Calculated properties

PBEsol run on rhombohedral Al6GaSb7 in R3m, neutral vacancy on the Sb sublattice (site 2 of 7), 42-atom cell, from the pure elements (remark: doubtful) finished: energy of formation = 3.3 eV
HSE06 run on RhZn2Ga in P4/mmm, neutral Rh-on-Zn antisite, 32-atom cell, from the pure elements (remark: doubtful: it includes the strain energy of another functional's geometry) finished: energy of formation = -1.5 eV
r²SCAN+SOC run on TaNbC2 in P31m, neutral Ta vacancy (3-fold site), 36-atom cell, from the pure elements (remark: doubtful: it includes the strain energy of another functional's geometry) finished: energy of formation = 2.7 eV
r2SCAN run on cubic AlCr6P in Pm-3, neutral Cr on the Al site, 32-atom cell, from the pure elements finished: energy of formation = 1.6 eV
r2SCAN run on La2Pd3AgP4 in P-4m2, neutral Pd vacancy (4-fold site), 40-atom cell, from the pure elements finished: energy of formation = 1.2 eV
HSE06 run on monoclinic Sn4CuAu2 in C2/m, neutral native Sn interstitial, 28-atom cell, from the pure elements (remark: doubtful: it includes the strain energy of another functional's geometry) finished: energy of formation = 1.7 eV
HSE06 run on orthorhombic PbCdRb2 in Cmcm, neutral vacancy on the Rb sublattice, 32-atom cell, from the pure elements (remark: doubtful: it includes the strain energy of another functional's geometry) finished: energy of formation = 1.0 eV
LDA run on tetragonal AgCaRb2F6 in P4/mmm, neutral vacancy on the Rb sublattice, 30-atom cell, from the pure elements (remark: doubtful: it includes the strain energy of another functional's geometry) finished: energy of formation = 5.5 eV
HSE06 run on SiP, neutral P on the Si site in a sheet, 64-atom cell, P-rich (remark: doubtful: it includes the strain energy of another functional's geometry) finished: energy of formation = 1.3 eV
r²SCAN+SOC run on tetragonal Al4CuRh5 in P4/mmm, neutral Al on the Cu site, 40-atom cell, from the pure elements (remark: doubtful: it includes the strain energy of another functional's geometry) finished: energy of formation = -2.6 eV
mBEEF run on monoclinic Zn4Mg3O7 in C2/m, neutral Mg on the Zn site (site 1 of 2), 42-atom cell, from the pure elements (remark: doubtful: it includes the strain energy of another functional's geometry) finished: energy of formation = -3.1 eV
vdW-DF2 run on RuPt2CuAl2 in P-4m2, neutral Al vacancy (site 2 of 2), 24-atom cell, from the pure elements (remark: doubtful: it includes the strain energy of another functional's geometry) finished: energy of formation = 2.3 eV
r²SCAN+rVV10 run on hexagonal PbMgSSe in P-6m2, neutral Se on the Pb site, 32-atom cell, from the pure elements finished: energy of formation = 2.3 eV
PBEsol run on Y3Te2S2 in P-1, neutral Y vacancy (next to 3 S and 3 Te), 35-atom cell, from the pure elements (remark: doubtful: it relaxed to a cell whose proportions differ from the given one's by over 8%) finished: energy of formation = 3.5 eV
PET-OMat-S (machine-learned potential) run on monoclinic GaCsSe2 in C2/c, neutral vacancy on the Se sublattice, 32-atom cell, from the pure elements finished: energy of formation = 2.1 eV
r2SCAN run on monoclinic Pd2AsSe in P21/c, neutral native Se interstitial, 32-atom cell, from the pure elements finished: energy of formation = 2.2 eV
HSE06 run on tetragonal BiYO2F2 in P-4m2, neutral vacancy on the F sublattice, 24-atom cell, from the pure elements finished: energy of formation = 5.2 eV
PET-MAD-S 1.6 (machine-learned potential) run on orthorhombic PtHfGe in Pnma, neutral vacancy on the Ge sublattice, 24-atom cell, from the pure elements finished: energy of formation = 1.5 eV
r²SCAN+D3(BJ) run on trigonal ordered MoVS3.5Se0.5 in P3m1, neutral Mo on the vanadium site (next to 6 S), 36-atom cell, from the pure elements finished: energy of formation = 0.5 eV
PET-OMAD-S (machine-learned potential) run on tetragonal Ru3MoV2 in P4/mmm, neutral vanadium on the Ru site (14-fold site), 24-atom cell, from the pure elements finished: energy of formation = -0.3 eV
r2SCAN run on Zr3Mo3N4 in R32, neutral N vacancy (site 2 of 2), 40-atom cell, from the pure elements finished: energy of formation = 2.7 eV
r2SCAN run on tetragonal ScAsS in P4/nmm, neutral S on the As site, 48-atom cell, from the pure elements (remark: doubtful) finished: energy of formation = 0.0 eV
PBEsol run on Mg2GaAl3O8 in R3m, neutral Al-on-Mg antisite (4-fold site), 56-atom cell, from the pure elements finished: energy of formation = 0.7 eV
HSE06 run on monoclinic Zn7S5Te2 in Cm, neutral Zn on the Te site (site 1 of 2), 28-atom cell, from the pure elements (remark: doubtful: it includes the strain energy of another functional's geometry) finished: energy of formation = 3.7 eV